Computed values

TaV2CN2 (Amm2, no. 38)
functional: r2SCAN
cell volume per atom: 10 Å3/atom

VW3MoC4N (Cm), +1.5% uniaxial strain along [100]
functional: PBEsol
cell volume per atom: 10 Å3/atom